Calculated properties

Q: What does r2SCAN meta-GGA give for orthorhombic V2Fe5Pt (C222) (remark: doubtful: it includes the strain energy of another functional's geometry)?
A: The ΔH_mix relative to VPt3 (I4/mmm) and VFe3 (I4/mmm) is 4.729 meV atom⁻¹.